Simulation summary

Formula & Space group & Theory & Result \\
\hline
Y$_{4}$SiAsSe$_{2}$ & P2/m, no. 10 & r²SCAN & unscreened plasma energy of free electrons 3.77 eV; least unscreened plasma energy over polarisations 3.64 eV; lowest plasmon 1.05 eV; width of clear window above plasmon 0.00 eV; sunlight absorbed by an opaque piece 63 %; daylight through a 10 nm film 47 % \\
Mg3RhAu2In3 & P-62m & r²SCAN & unscreened plasma energy of free electrons 5.14 eV; least unscreened plasma energy over polarisations 4.30 eV; lowest plasmon 11.44 eV; plasmonic quality −ε1/ε2 at 633 nm 0.85; sunlight absorbed by an opaque piece 32 %; daylight through a 10 nm film 29 % \\
SrPt3Ge & I4mm & r²SCAN & unscreened plasma energy of free electrons 2.84 eV; lowest plasmon 13.61 eV; plasmonic quality −ε1/ε2 at 633 nm 0.10; sunlight absorbed by an opaque piece 41 %; daylight through a 10 nm film 23 %; width of hyperbolic range 0.00 eV \\
La$_{2}$Au$_{3}$Sn$_{6}$ & I4mm, no. 107 & r²SCAN & unscreened plasma energy of free electrons 3.67 eV; least unscreened plasma energy over polarisations 2.60 eV; lowest plasmon 12.48 eV; plasmonic quality −ε1/ε2 at 633 nm 0.10; sunlight absorbed by an opaque piece 36 %; daylight through a 10 nm film 21 % \\
Li$_{2}$Ti$_{2}$Ir$_{2}$GaSi & P$\bar{4}$m2, no. 115 & r²SCAN & unscreened plasma energy of free electrons 2.68 eV; lowest plasmon 0.78 eV; width of clear window above plasmon 0.00 eV; sunlight absorbed by an opaque piece 56 %; daylight through a 10 nm film 16 %; width of hyperbolic range 0.00 eV \\
Ba$_{3}$Mg$_{4}$Ag$_{2}$ & C2/m, no. 12 & r²SCAN & unscreened plasma energy of free electrons 2.90 eV; least unscreened plasma energy over polarisations 2.38 eV; lowest plasmon 8.12 eV; plasmonic quality −ε1/ε2 at 633 nm 0.91; sunlight absorbed by an opaque piece 34 %; daylight through a 10 nm film 42 % \\
ScNbNi$_{6}$ & Pmm2, no. 25 & r²SCAN & unscreened plasma energy of free electrons 3.17 eV; least unscreened plasma energy over polarisations 2.99 eV; lowest plasmon 9.72 eV; sunlight absorbed by an opaque piece 39 %; daylight through a 10 nm film 16 %; width of hyperbolic range 0.00 eV \\
SrRh$_{2}$Zn$_{2}$B & P4/mmm, no. 123 & r²SCAN & unscreened plasma energy of free electrons 3.86 eV; least unscreened plasma energy over polarisations 3.80 eV; lowest plasmon 13.87 eV; plasmonic quality −ε1/ε2 at 633 nm 0.10; sunlight absorbed by an opaque piece 51 %; daylight through a 10 nm film 37 % \\
IrAl$_{3}$ & Cmcm, no. 63 & r²SCAN & unscreened plasma energy of free electrons 3.97 eV; least unscreened plasma energy over polarisations 2.86 eV; lowest plasmon 19.75 eV; sunlight absorbed by an opaque piece 49 %; daylight through a 10 nm film 19 %; width of hyperbolic range 0.00 eV \\
TiMnRh$_{2}$ & P4/mmm, no. 123 & r²SCAN & unscreened plasma energy of free electrons 2.28 eV; least unscreened plasma energy over polarisations 1.89 eV; lowest plasmon 9.93 eV; sunlight absorbed by an opaque piece 43 %; daylight through a 10 nm film 19 %; width of hyperbolic range 0.00 eV \\
La2Cu4Ga3Ge & P-4m2 & r²SCAN & unscreened plasma energy of free electrons 4.46 eV; least unscreened plasma energy over polarisations 3.24 eV; lowest plasmon 13.37 eV; plasmonic quality −ε1/ε2 at 633 nm 0.36; sunlight absorbed by an opaque piece 38 %; daylight through a 10 nm film 30 % \\
Hf$_{2}$AuP & R$\bar{3}$m, no. 166 & r²SCAN & unscreened plasma energy of free electrons 3.38 eV; least unscreened plasma energy over polarisations 2.99 eV; lowest plasmon 13.99 eV; plasmonic quality −ε1/ε2 at 633 nm 0.15; sunlight absorbed by an opaque piece 44 %; daylight through a 10 nm film 29 % \\
ScTiNi$_{4}$Ga$_{2}$ & P$\bar{6}$m2, no. 187 & r²SCAN & unscreened plasma energy of free electrons 4.10 eV; least unscreened plasma energy over polarisations 2.87 eV; lowest plasmon 14.54 eV; sunlight absorbed by an opaque piece 43 %; daylight through a 10 nm film 22 %; width of hyperbolic range 0.00 eV \\
Mg$_{5}$Pd$_{6}$Al & Immm, no. 71 & r²SCAN & unscreened plasma energy of free electrons 7.08 eV; least unscreened plasma energy over polarisations 6.84 eV; lowest plasmon 15.06 eV; plasmonic quality −ε1/ε2 at 633 nm 1.4; sunlight absorbed by an opaque piece 24 %; daylight through a 10 nm film 48 % \\
Ni2RhTe4 & Imma & r²SCAN & unscreened plasma energy of free electrons 3.12 eV; least unscreened plasma energy over polarisations 2.98 eV; lowest plasmon 18.15 eV; plasmonic quality −ε1/ε2 at 633 nm 0.04; sunlight absorbed by an opaque piece 44 %; daylight through a 10 nm film 28 % \\
Hf2Pd3Pt3 & Pmmm & r²SCAN & unscreened plasma energy of free electrons 2.41 eV; least unscreened plasma energy over polarisations 2.33 eV; lowest plasmon 21.70 eV; sunlight absorbed by an opaque piece 45 %; daylight through a 10 nm film 9 %; width of hyperbolic range 0.00 eV \\